Calculated properties

Formula	Symmetry	Case	Theory	Remark	Length of the most stretched Ru–Al bond at 12.5% tensile strain [angstrom]
ruthenium aluminide	Pm-3m, cubic	tensile axis [111], superimposed isotropic tension held at 2 GPa, remaining stresses relaxed, with the hydrostatically expanded crystal as the stress and strain reference	r2SCAN meta-GGA	run without spin, though a magnetic state lies lower at the highest stress	2.913